When the etch step *Zn + *OH + HF(g) → *Zn-F + H2O(g) (HF turning OH into H2O, with its F going to Zn) on amorphous InGaZnO4 with 6.9 OH per nm² (1.16 nm² cell) is calculated with rev-vdW-DF2//r²SCAN+rVV10 (remark: not checked against measurements; one patch of a glass that a learned potential made; the surface is metastable, as it has a lower form), the pre-reaction adsorption energy, negative for a bound state is -0.93 eV, the reaction energy ΔE = E(separated products) − E(separated reactants) is 0.28 eV, the ΔE_rxn (separated reactants → separated products, most favourable site found) is -0.28 eV and the energy of the adsorbed product state with respect to the separated reactants is -1.10 eV.
We ran PBEsol on HSE06 geometries on the Al-vacancy pair (Al_Si–V_C) in 3C-CSi (3C polytype, charge 0, spin 1/2, about Cs symmetry, nucleus: Al with 3 C at 1.96 to 1.97 Å, part of the defect, 3.1 Å from the atom with the most spin) (remark: another electronic state than HSE06's) and found that its e²qQ/h of ²⁷Al is 22.4 MHz and its local spin population from Voronoi analysis is 0.001 electrons.
When an O atom (bonded to C and Ti) of intact adsorbed Ti(OMe)4 on bare Rh(111) (coverage 1.01 per nm²) is calculated with r²SCAN ΔSCF on r²SCAN+rVV10 geometries (remark: not checked against measurements), the core-level O 1s binding-energy shift (relative to O bonded to C and Ti in gaseous Ti(OMe)4, after adding the adsorbate-free surface's work function) is -1.01 eV, the initial-state part of the O 1s shift (relative to O bonded to C and Ti in gaseous Ti(OMe)4, after adding the adsorbate-free surface's work function) is 1.03 eV and the final-state (screening) part of the O 1s shift (relative to O bonded to C and Ti in gaseous Ti(OMe)4, after adding the adsorbate-free surface's work function) is -2.04 eV.
When the ligand transfer F* + TiCl4 → Cl* + TiFCl3, which hands Cl to a top Y atom (originally bonded to 3 O and 3 F) on surface-fluorinated bixbyite Y2O3(111) (F coverage: 3.1 atoms/nm²) (1.94 nm² cell) is calculated with r²SCAN+rVV10 (remark: the saddle covers only part of the step), the q_Bader(F, reacting atom) at the TS is -0.83 e, the q_Bader(Ti, reacting atom) at the TS is 2.15 e and the q_Bader(Cl, reacting atom) at the TS is -0.67 e.
We ran r²SCAN+rVV10 on one N2 molecule in non-crystalline Na2Si2O5 (at one cell's bottleneck, in a ring of 2 Na, 4 Si and 6 O atoms, centred 2.23 Å from the nearest atom of the undisturbed glass, closest contact N to Na 2.44 Å, at the transition state) (remark: a learned potential made the glass) and found that its net Bader charge on the molecule is -0.08 e, its internuclear distance of the molecule's bond is 1.112 Å, its Δr_max of the host atoms is 0.47 Å and its glass strain energy is 0.59 eV.
When the Si-Si bond oxidation intermediate of Si(SiH3)(OH)2-SiH3 (cluster model of Si) with HO2⁻ in aqueous solution (4 further explicit waters, etchant at 1 mol/L, multistep oxidation; at this point: adduct) is calculated with ωB97M-V/SMD//B3LYP-D4, the bond order (Wiberg) of the Si–Si linkage to the departing fragment is 0.76, the IAO atomic charge at the Si centre is 1.18 e and the IAO-derived partial atomic charge on the Si being displaced is 0.23 e.
We ran r2SCAN on platinum interstitial in amorphous Ta36Si14N50 (relaxed from the largest voids, mean over sites) (remark: this method missed its lab check; a learned potential made the glass; the glass settled further at some sites; an estimate, as the glass settled further at some sites; single hops understate the barrier to diffusion) and found that its transition-state solution energy for the easiest hop, relative to bulk platinum is 1.62 eV.
We ran RPBE//rev-vdW-DF2 on HCO* on C2H5-precovered Ru(10-15), 5.9 C2H5 nm⁻² (1.35 nm² cell) (remark: the same calculation in rev-vdW-DF2 missed its lab check on clean surfaces; the layer rearranges into a higher form than its reference, and a lower one may exist; the layer has a lower arrangement that the search missed; the search may have missed a lower arrangement of the layer) and found that its reaction energy to form it from the gases CH4, H2O and H2 is 2.35 eV and its ΔE_ads relative to the clean surface (positive = weaker adsorption) is 0.83 eV.
When a Ga atom (bonded to 4 O; 3.45 Å from the defect) at an O vacancy holding one H (charge -1; as H on metal; the missing O was bonded to 3 Ga; nearest metals Ga at 1.6 Å, Ga at 1.7 Å, Ga at 2.1 Å, Ga at 3.4 Å and Ga at 3.5 Å) in amorphous mixed oxide of indium, gallium and zinc in the atomic proportions 1:4:1 is calculated with LAK on r²SCAN geometries (remark: such values missed their lab check; a learned potential made the glass; metals trap two of the electrons, and in HSE06 such forms are almost never as stable as charge +1; the sign means little, as η is near 1), the nuclear quadrupole coupling constant C_Q of ⁷¹Ga is 9.4 MHz.
When Rh on Zn's site in wurtzite ZnO (P63mc) (charge +2, spin 1/2, about Cs symmetry, nucleus: Zn with 4 O at 1.92 to 2.09 Å, 3.0 Å from the atom with the most spin, mean of 2 alike) is calculated with PBEsol on HSE06 geometries (remark: the isotropic part lacks core polarization), the ⁶⁷Zn Fermi contact parameter a is -2.47 MHz and the ⁶⁷Zn anisotropic hyperfine constant b (A∥ = a + 2b) is 0.16 MHz.
When GaSb (F-43m) at a substitutional Mg doping level of 5.5×10²⁰ cm⁻³ (Ga-site dopant fraction x = 3.12%) (periodic array of neutral dopants, at the undoped r2SCAN+rVV10 lattice, no spin-orbit coupling) is calculated with LAK on r²SCAN geometries (remark: not checked against measurements), the energy separation of the L valley from the lowest conduction band minimum in the undoped crystal is 0.126 eV, the Δ(EL − Ec) of the L conduction valley on doping is -0.015 eV, the energy above the CBM of the electron valley 0.81 of the way from the zone center to X, without doping is 0.455 eV and the (EΔ − Ec)_doped − (EΔ − Ec)_undoped for the conduction valley at k = 0.81 ΓX is -0.020 eV.
We ran ωB97X-D3(BJ) on the homogeneous gas reaction in which WOF4 and TiCl4 swap ligands to yield WOClF3 and TiCl3F and found that its ΔS of reaction at 1 bar and 298 K is 23.5 J/(mol K) and its ΔZPE of reaction is -0.2 kJ mol⁻¹.
We ran r²SCAN + harmonic transition-state theory on an O vacancy near the interface of orthorhombic Hf0.5Zr0.5O2(100) on amorphous SiO2 (5.0 Å into the amorphous SiO2 from interface 1, total charge 0, reaction: Si-Si + HF → Si-F + H-Si) (remark: one path at one site in one model; may include a change elsewhere in the stack; only H's modes are counted; no tunnelling; not checked against measurements) and found that its hydrogen-to-deuterium isotope effect on the forward reaction rate at 125 °C is 4.0, its hydrogen-to-deuterium isotope effect on the forward reaction rate at 400 °C is 2.4, its reverse H/D kinetic isotope effect at 125 °C is 2.6 and its reverse H/D kinetic isotope effect at 400 °C is 1.9.
We ran RPBE//rev-vdW-DF2 on Cu(P(CH3)3)(acac) adsorbed on Al/Cu-terminated θ-CuAl2(101) (acac: acetylacetonate) (remark: the same calculation in rev-vdW-DF2 missed its lab check; some starts fell apart, so it may be short-lived) and found that its adsorption energy, with more negative values meaning stronger binding is -0.89 eV and its ΔEf (vs. Cu(s), CH4(g), H2O(g), PH3(g), H2(g)) is 7.22 eV.
When the Se-H pair (Se_S–H_i) in molybdenite (MoS2) (P63/mmc) (2H polytype, at the measured lattice, charge -1, Cs symmetry, local vibrational mode: the highest of 3, mainly a stretch of S-H) is calculated with r2SCAN, the fraction of the mode's kinetic energy localized on the defect's H atom is 0.98, the squared amplitude of the normalised mass-weighted eigenvector on one S atom at a distance of 1.44 Å from the defect H is 0.02 and the polar angle θ of the displacement relative to c (defect H) is 51 deg.
We ran DD-RSH-CAM on I replacing Te (I_Te) in hexagonal MoTe2 (remark: this method missed its lab check) and found that its E(0/+1) - E_VBM is 0.72 eV, its E_CBM - E(0/+1) is 0.42 eV, its E(-1/0) - E_VBM is 0.99 eV and its E_CBM - E(-1/0) is 0.15 eV.
We ran r²SCAN+rVV10 on a Si₂Ge≡Ge• centre near the SiO2/relaxed Si0.25Ge0.75(001) interface (0.9 Å into the Si0.25Ge0.75 from interface 1, total charge 0, reaction: Ge• + H2O → Ge-OH + H) (remark: one path at one site in one model; the released atom ends up bonded, not free; the products have a lower arrangement; not checked against measurements) and found that its reverse activation energy is 0.46 eV and its reaction energy (negative = exothermic) is 0.51 eV.
When Zr(NMe2)4 adsorbed on bare Ti(0001) (coverage 0.84 per nm², intact) is calculated with rev-vdW-DF2 (remark: the program warned about an electronic state; may include a change of the slab's magnetic state; at best metastable, as a reacted form is lower in r2SCAN+rVV10), the shortest Zr-Ti bond length between adsorbate and surface is 2.90 Å.
We ran r²SCAN+rVV10 on an adatom of Cl on the Se face of free-standing Janus 2H-WSSe monolayer (remark: depends on the cell's size; such values missed their lab check) and found that its E(0/+1) - E_VBM is -0.36 eV, its E_CBM - E(0/+1) is 2.21 eV and its (+1/0) charge transition level relative to the vacuum level is -6.02 eV.
When the Nb-Si pair (Nb_Hf–Si_Hf) in monoclinic HfO2 (P21/c) (charge 0, C1 symmetry) is calculated with r2SCAN, the mean Si–O distance (defect Si to 3 O neighbours) is 1.665 Å and the total spin moment m_spin is 1 μB.
When a Ga atom (bonded to 4 O; 2.50 Å from the defect) at interstitial H (charge -1; as a hydroxyl; nearest metals Zn at 2.5 Å, Ga at 2.5 Å, Zn at 2.5 Å, Ga at 2.6 Å and Ga at 3.0 Å) in amorphous GaZnO_x (Ga/Zn = 1/1) is calculated with r2SCAN (remark: not checked against measurements; a learned potential made the glass; metals trap two of the electrons; includes a lasting rearrangement of the glass; without the cell's charged background, about 0.2 eV higher per unit of positive charge; with the core hole its sign may differ), the initial-state Ga 1s binding energy relative to the average for gallium in the defect-free film is 0.02 eV and the initial-state Ga 1s core-level binding energy shift relative to the same atom in the defect-free structure is 0.34 eV.
We ran optB88-vdW//rev-vdW-DF2 on the reaction AlH2(iPr-amd)* → AlH2* + iPr-amd* on Al-terminated Ni2Al3(10-11) (iPr-amd: N,N'-diisopropylacetamidinate) (remark: this method puts whole depositions too far uphill) and found that its energy change of the surface reaction, each species adsorbed on its own is -0.33 eV.
When an O atom (neighbours Zn at 1.98 Å (which has 4 O), In at 2.11 Å (6 O), In at 2.14 Å (3 O); 3.4 Å from the defect) at an O vacancy holding one H (charge 0; as H on metal; the missing O was bonded to 2 In and 1 Ga; nearest metals Ga at 1.6 Å, In at 1.7 Å, Ga at 3.3 Å, In at 3.4 Å and Zn at 3.5 Å) in amorphous mixed oxide of indium, gallium and zinc in the atomic proportions 2:1:2 is calculated with r2SCAN (remark: a learned potential made the glass; it may ionize in a larger cell; this form is never the stable one in HSE06), the s-like net spin within the atom's PAW radius is 0.004 electrons and the atomic p spin population (PAW sphere) is 0.063 electrons.
When the reaction Al(C2H5)3* → Al(C2H5)2* + C2H5* on Al/Ir-terminated IrAl(110) precovered with 2.9 CH2CHCH2 per nm² (1.02 nm² cell) is calculated with harmonic transition-state theory on RPBE//rev-vdW-DF2 (remark: an adsorbed state may be short-lived; it may split as it lands; the barrier may be too high, as the path starts above the reactants' lowest state; the layer rearranges into a higher form than its reference, and a lower one may exist; no saddle was found on the path; may be too fast, as any rise to the separated fragments isn't counted; the reactant is unbound in this method, so this means little), the log10 of the forward rate constant in s⁻¹ at 200 °C is -2.9, the log10 of the forward rate constant in s⁻¹ at 300 °C is -0.3 and the log10 of the forward rate constant in s⁻¹ at 400 °C is 1.6.